rhombohedral lithium indium selenide (LiInSe$_2$) [R$\bar{3}$m, #166], (11$\bar{2}$0) facet, 11.7 Å thick film by HSE06 → CBM depth below vacuum 3.90 eV
Pb4SnS4Se [Cm], (010) surface, 6.3 Å film by HSE03 → CBM depth below vacuum 3.66 eV